Within DFT (r2SCAN), tetragonal Na5Sr2Sb3 in I4/mmm, #139 is found to have a density of 3.66 g/cm³, an energy above competing phases of 35 meV/atom and a cohesive energy of 2.48 eV/atom.
TiMoO2(PO4)2 in P4/n was studied in DFT (r2SCAN), where its density equals 3.68 g/cm³, its energy above competing phases equals 24 meV/atom and its cohesive energy equals 5.74 eV/atom.
Within DFT (r2SCAN), hexagonal ordered Hf0.5Zr0.5O in P-6, #174 is found to have a formation energy of -2.86 eV per atom.
calcium on a film of 2 AlP atomic layers on (110)-oriented GaP was studied in our DFT code (PBE), where its electron barrier equals 1.53 eV, its log10 of the density of mid-gap states equals 13.25 per eV and cm², its work of separation equals 2.24 J/m² and its pinning slope S equals 0.11.
Within B3LYP-D3(BJ), Me2BCl at 150 °C is found to have a reaction energy on oxide of -0.49 eV.
beryllium-doped GaP containing 30 mol% GaAs, with a dopant concentration of 10^19.6 cm⁻³, after growth in 10^−1 bar of hydrogen at 900 °C and anion share 0.75 followed by annealing at 550 °C was studied in VASP (PBEsol), where its log10 of the holes per cm³ equals 19.60, its acceptor level equals 0.0335 eV, its log10 of the compensating charge per cm³ equals 15.72 and its supersaturation equals -0.332 eV.
monoclinic caesium nitrite(0 1 0) surface in P21/c, #14 was studied in r²SCAN+rVV10, where its ionization energy equals 4.79 eV.
Within DFT (r2SCAN), orthorhombic TiBH in Cmcm, #63 is found to have a volume of 7.9 Å³ per atom.
rhombohedral NaYSe2 in R-3m, #166 was studied in r²SCAN+rVV10, where its formation energy equals -2.00 eV per atom.
PbZn2TiO6 in R3 was studied in r²SCAN+rVV10, where its volume equals 11.1 Å³ per atom.
Within r²SCAN+rVV10, tetragonal Ba2Se2S in I41md, #109 is found to have a density of 5.18 g/cm³ and a cohesive energy of 4.51 eV/atom.
hexagonal SrIr3B2 in P6/mmm, #191 was studied in PBEsol, at 300 K with vibrations, where its volume at 300 K with vibrations by PBEsol equals 13.61 Å³ per atom.
Within DFT (r2SCAN), LaB6 in Pm-3m is found to have a density of 4.72 g/cm³, an energy above competing phases of -183 meV/atom, a cohesive energy of 6.50 eV/atom and a states at Fermi level of 0.11 per eV per atom. Experimentally, it has a density of 4.73 g/cm³ and a cohesive energy of 6.249 eV per atom (atomisation enthalpy at 298 K, laser-induced fluorescence).
Within our DFT code (r²SCAN, Freysoldt), a four-coordinate vacancy with two Sc neighbors in HfO2 at a relative chemical potential Δμ(O) of −3 eV (remark: Fermi level 2 eV below the conduction edge) is found to have a formation energy of 2.54 eV.
Within r²SCAN+rVV10, Tl2TaOF5 in Cm is found to have a calculated band gap of 4.56 eV.
Within r²SCAN+rVV10, rhombohedral LuInS2 in R-3m, #166 is found to have a volume of 24.1 Å³ per atom.